crystal  space group  system  theory  remark  result
bare cubic TaN(100), distorted  -  reaction BuPO3H2 → O2P(OH)Bu* + H* (by O-H scission, with the H going to the surface's N; BuPO3H2 = butylphosphonic acid), lateral cell area 1.54 nm², under 10 Pa of gas  transition-state theory on optB88-vdW//r2SCAN+rVV10  r2SCAN+rVV10 missed its lab check on sticking probabilities; a structure isn't fully relaxed; an upper limit; its electronic state is in doubt; no saddle was found; the adsorbed molecule has all but reacted; the ideal slab's distortion is peculiar to this cell  log10 of the net rate per site in s⁻¹ at 150 °C, for this reaction in the absence of competing ones 4.3; log10 of the net rate per site in s⁻¹ at 250 °C, for this reaction in the absence of competing ones 4.3; log10 of the net rate per site in s⁻¹ at 350 °C, for this reaction in the absence of competing ones 4.3; log10 of the net rate per site in s⁻¹ at 450 °C, for this reaction in the absence of competing ones 4.2
surface-bound CO$_2$ on PtSi (011) in the b < a < c axis setting, Si-terminated  -  -  rev-vdW-DF2  this method missed its lab check on binding energies  ΔG of adsorption at 200 °C and a pressure of 10 Pa, harmonic adsorbate model 0.65 eV; ΔG of adsorption at 300 °C and a pressure of 10 Pa, harmonic adsorbate model 0.89 eV; ΔG of adsorption at 400 °C and a pressure of 10 Pa, harmonic adsorbate model 1.12 eV
solid Ni(C10H20N3S2)2 (C10H20N3S2 has SMILES CCN(CC)C(=S)N=C([S-])N(CC)CC)  -  molecular crystal, space group P$\bar{1}$, Z = 2 in the primitive cell  rev-vdW-DF2  -  d$_{avg}$(Ni–S) 2.162 Å; smallest intermolecular H–H separation 2.00 Å; closest intermolecular S···H contact 2.81 Å; closest intermolecular C···H contact 2.71 Å; closest intermolecular Ni···C contact 3.84 Å
clean Si(001)-(2×1) with rebonded SB steps  -  reaction H2O(g) → OH* + H* (dissociative adsorption) at two neighbouring rebonded atoms at a step's foot (bare Si and bare Si), 4.73 nm² slab cell  r2SCAN+rVV10  a structure isn't fully relaxed; the steps were kept buckled, though a level form with spins is lower in some methods  d_O-Si (new bond, final state) 1.65 Å; d_H-Si (new bond, final state) 1.49 Å
N_O with added H near the a-Al$_2$O$_3$/a-InGaZnO$_4$ interface  -  distance from interface 1 into the amorphous InGaZnO$_4$: 2.5 Å  HISS  one site in one model; includes a wider rearrangement of the stack; not checked against measurements  binding energy of H relative to a free H atom (positive if bound), charge state +1 before and after binding 3.67 eV
bare Mo(110) surface  -  bis(tert-butylimido)bis(dimethylamido)molybdenum adsorbed on a full inhibitor layer of acetylacetone (enol) (bound by Hacac → C5H7O2* + ½ H2; 3.3 per nm²), less one molecule per cell,, lateral cell area 1.54 nm², under 10 Pa of gas  transition-state theory on optB88-vdW//r2SCAN+rVV10  not checked against measurements; with estimated vibrations  log10 of the fractional coverage of physisorbed or chemisorbed intact molecules in equilibrium with the gas at 250 °C, not counting reactions -5.8
a-Al$_2$O$_3$ with OH coverage of 7.2 nm⁻²  -  C atom (bonded to H, 2 C and Ru; one of 5 alike) of intact adsorbed RuCpEt(CO)2, θ = 0.90 nm⁻²  r2SCAN on r2SCAN+rVV10 geometries  one small patch, and a learned potential made the glass; the surface is metastable, as it has a lower form  ground-state Bader charge of C -0.12 e; final-state Bader charge of C, including the core-hole charge -1.22 e; Bader electrons gained by the adsorbate upon core-hole creation (overestimates the charge transfer) 0.06; range of initial-state C 1s core-level shifts among like atoms (max − min) 0.39 eV
gaseous WF2(OH)  -  name: difluoro(hydroxo)tungsten  binary-encounter-Bethe (BEB) theory on Hartree-Fock orbitals with an ωB97M-V threshold  not checked against measurements; Hartree-Fock's electronic state may differ from DFT's; a ground state's spin is unsure  k$_{ion}$ (Maxwellian electrons, k$_{BT}$ = 2 eV) 2.5e-16 m³/s; k$_{ion}$ (Maxwellian electrons, k$_{BT}$ = 3 eV) 1.6e-15 m³/s; k$_{ion}$ (Maxwellian electrons, k$_{BT}$ = 5 eV) 9.4e-15 m³/s; k$_{ion}$ (Maxwellian electrons, k$_{BT}$ = 10 eV) 4.9e-14 m³/s
α-quartz silicon dioxide  P3$_2$21, #154  Li in an interstitial position, spin-polarized, total moment 0 μB at charge state +1 and 1 μB at charge state 0  HSE06 + one-dimensional multiphonon theory  one charge is never the lowest (negative U); from an extrapolated curve; other routes probably dominate; such values missed their lab check badly, and real capture can be far faster  σ$_n$ (direct multiphonon, 300 K, q = +1) 3.2e-19 cm²; σ$_n$ (direct multiphonon, 150 K, q = +1) 4.2e-24 cm²; σ$_n$ (direct multiphonon, 450 K, q = +1) 3.2e-17 cm²; electron capture coefficient C$_n$ at 300 K by direct multiphonon capture, initial charge state +1 5.3e-12 cm³/s; activation energy of the electron capture cross-section near 300 K, charge state +1 0.34 eV
additional Cl atom in a-Ti$_{42}$Si$_8$N$_{50}$  -  one cell, deepest site, neighbors: Ti (2.44 Å), Ti (2.55 Å), Ti (2.62 Å), Ti (2.75 Å), ZPE excluded  RPBE on rescaled r2SCAN geometries  not checked against measurements; a site's energy may be too low, if the glass itself settled; a most stable site has a host atom moved to another place, and a lower one may have been missed; a learned potential made the glass  solution energy E$_{sol}$ at the lowest-energy site (per atom, referenced to Cl$_2$ gas) -1.51 eV
cubic diamond (carbon)  -  H in an interstitial position adjacent to a B substitutional, most favourable atomic arrangement for each defect charge  DFT (r2SCAN)  the pair may not be bound; one charge would lose its carrier to a band  transition level ε(−1/−2) measured from the VBM 4.45 eV; pressure coefficient of the (-1/-2) transition level relative to the valence band maximum 4 meV/GPa; pressure dependence of the (-1/-2) level depth below E$_C$, d(E$_C$ − E$_T$)/dP 1 meV/GPa
beta-silicon nitride  -  As-for-N substitution, charge -3, spin 1/2, on the N site with 3 Si at a mean 1.74 Å, about C1 symmetry, nucleus: Si with 4 N at 1.71 to 1.75 Å, 5.29 Å from the atom with the most spin  r2SCAN on HSE06 geometries  this charge is never the stable one  spin density integrated over the atom's Voronoi cell 0.004 electrons
pristine Ru(0001)  -  surface Ru atom (bonded to H and 9 Ru; level with the adsorbate-free surface's top heavy atom) beside reacted SiMe3(OEt) (split into C4H11OSi (on Ru) and CH3 (on Ru)), θ = 0.99 nm⁻²  RPBE ΔSCF on r2SCAN+rVV10 geometries  its lab check passed, but had no case like this; other products may be lower  binding energy of the Ru 3d5/2 photoemission line (zero at the Fermi level, calibrated using one measured line) 279.69 eV; E$_B$(Ru 3d5/2) − E$_B$(substrate Ru 3d5/2) -0.30 eV
CHC(CH)N* on Si-terminated CoSi$_2$(111) precovered with 16.1 Si*/nm²  -  simulation cell of 1.12 nm² in the surface plane  RPBE//rev-vdW-DF2  the same calculation in rev-vdW-DF2 missed its lab check on clean surfaces  formation energy relative to CH$_4$(g), NH$_3$(g) and H$_2$(g) 7.07 eV; adsorption energy relative to that on the clean surface (positive = destabilized) 1.35 eV
monoclinic HfO2  P21/c  interstitial O next to interstitial O, charge -1, spin 1/2, about C1 symmetry, nucleus: Hf with 8 O at 2.06 to 2.31 Å, 2.09 Å from the atom with the most spin  DD-PBE0 on HSE06 geometries  this charge is never the stable one; the isotropic part lacks core polarization  ¹⁷⁷Hf Fermi contact hyperfine interaction -27.2 MHz; ¹⁷⁷Hf anisotropic hyperfine parameter b (A∥ = a + 2b) -0.60 MHz
SrSnO$_3$ with the perovskite structure  -  (001) film, -1% epitaxial strain, P21/m phase, pseudocubic a ≤ b, monodomain, at constant strain and T = 0 K  r2SCAN+rVV10 with PBEsol's Born charges and ε∞  not checked against measurements  smallest eigenvalue of the static dielectric tensor 14.0; median eigenvalue of the static permittivity tensor ε$_s$ 15.3; largest principal component of the total (electronic + ionic) static dielectric tensor 17.3